DFT results

[DFT (PBEsol)] tetragonal InLiO2, -1.2% (001) biaxial strain: static k value = 22.3
[r2SCAN+D4] alpha-Si3N4 [P31c]: static k value = 7.7 [experiment: static permittivity = 7.68 (α, CVD, at 35 GHz, density 3.15 g/cm3)]
[DFT (PBEsol)] delafossite CuO2Rh [No. 166], shear strain of +0.75% between the [0001] and [1-100] directions (remark: doubtful): static k value = 13.4
[PBE+D3(BJ)] hexagonal BaI2: static k value = 12.6